First-principles data

Q: What does r2SCAN meta-GGA give for F on O's site in amorphous InGaZnO4 (cooled at 270 K/ps) (at an O site originally bonded to Ga at 1.84 Å, Zn at 2.05 Å, In at 2.14 Å, Zn at 2.18 Å) (remark: a learned potential made the glass; not checked against measurements; one site in one model; in a larger cell the conduction band may take its electrons)?
A: The (+1/-1) thermodynamic transition level below the conduction band edge is -0.95 eV.